First-principles data

With r2SCAN+D3(BJ), we obtain for Mo-site vanadium in ordered W0.5Mo0.5S2 [P-6m2] (1 in every 4 substituted) a ΔE_sub of 0.0 eV.
With PBE, we obtain for Se-site Te (Te(Se)) in Cu3Se2 [Cm] (1 in every 12 substituted) a ΔE_sub of 0.3 eV.
With PBEsol, we obtain for Cu-site Al (Al(Cu)) in Cu2BaAs2 [I4/mmm] (1 in every 10 substituted) a ΔE_sub of -0.6 eV.
Calculations on Si-site In (In(Si)) (next to 3 Ge and 1 Si) in ordered Ge0.25Si0.75 [R3m] (+1.5% biaxial strain in the (0001) plane (cubic {111}), 1 in 21 substituted) with PBE yield a ΔE_sub of 1.1 eV.
With r2SCAN, we obtain for Zr-site Hf (Hf(Zr)) in NiCoZrSi2 [I-4m2] (1 in every 5 substituted) (remark: doubtful: it includes the strain energy of another functional's geometry) a ΔE_sub of 0.3 eV.
With PBEsol, we obtain for Si-site Sb (Sb(Si)) (next to 3 Ge, 5 Mo and 2 Si) in Mo3GeSi5 [Fmm2] (1 in every 15 substituted) a ΔE_sub of 2.3 eV.
With PET-MAD-S 1.6 (machine-learned potential), we obtain for C-site Cl (Cl(C)) in Nb5C2N3 [P-6m2] (1 in every 8 substituted) a ΔE_sub of 0.5 eV.
With PBE+D3(BJ), we obtain for Mo-site Bi (Bi(Mo)) (next to 6 S) in MoSSe [P-6m2] (1 in every 8 substituted) a ΔE_sub of 5.3 eV.
With PET-OMat-S (machine-learned potential), we obtain for In substituting for Ga (site 1 of 6) in Ga2PAs [P3m1] (1 in 18) a ΔE_sub of 0.5 eV.
Calculations on W-site Mo (Mo(W)) in a sheet of WTe2 (1 in every 12 substituted) with PBE (remark: doubtful: it includes the strain energy of another functional's geometry) yield a ΔE_sub of -0.7 eV.
With PBE+D3(BJ), we obtain for S-site Sb (Sb(S)) (site 3 of 3) in MoTiS3Se [P3m1] (1 in every 12 substituted) a ΔE_sub of 2.1 eV.
Calculations on Ni-site Ga (Ga(Ni)) in NiPt2Fe [P4/mmm] (1 in every 8 substituted) with SevenNet-l3i5 (machine-learned potential) (remark: not the ground state) yield a ΔE_sub of -0.7 eV.
Calculations on Bi substituting for Te (site 1 of 4) in SnGe4SeTe4 [Cm] (1 in 12) with PBEsol yield a ΔE_sub of 0.9 eV.
With r2SCAN, we obtain for Sb substituting for Ge in GeCS4 [I-4] (1 in 5) a ΔE_sub of 1.6 eV.
With SCAN, we obtain for N substituting for O in Bi2O2S [I4/mmm] (1 in 10) (remark: doubtful: it includes the strain energy of another functional's geometry) a ΔE_sub of 4.2 eV.
Calculations on Si-site Ga (Ga(Si)) (10-fold site) in PdRuSi4 [R-3m] (1 in every 16 substituted) with PBE yield a ΔE_sub of 0.2 eV.